Crystal & Symmetry & Functional & Result \\
\hline
Cu2 Ga2 Hf1 Y1 & P$\bar{6}$m2 & r2SCAN & Y-4d N(E$_{F}$) per eV per Y atom 0.80; Hf-5d N(E$_{F}$) per eV per Hf atom 0.81; Cu-3d N(E$_{F}$) per eV per Cu atom 0.097; Ga-4s N(E$_{F}$) per eV per Ga atom 0.011; Ga-4p N(E$_{F}$) per eV per Ga atom 0.22 \\
Y5IrIn4 & P4/mmm & r2SCAN & modulus of elasticity in shear 28.8 GPa; elastic modulus (E) 75.9 GPa; lateral contraction ratio ν 0.32; volumetric mass density 7.23 g/cm3; hydrostatic bulk modulus 69.6 GPa; A$_{U}$ 2.0 \\